compound	case	theory	remark	anion vertical detachment energy [eV]
gaseous CoCp(C2Me2)	name: (2-butyne)(cyclopentadienyl)cobalt	ωB97M-V//ωB97X-D3(BJ)	not checked against measurements	0.73